Calculations on TaNbF8 (space group Cmmm) with MS0 yield a calculated band gap of 0.3 eV.